Calculated properties

Q: What does PET-OMat-S (machine-learned potential) give for a neutral vacant scandium site (Va<sub>Sc</sub>) (13-fold site) in Y-Sc-Zn compound YSc<sub>2</sub>Zn in No. 99 (32-atom supercell, referenced to the pure elements)?
A: The formation energy E<sub>f</sub> is 1.67 eV.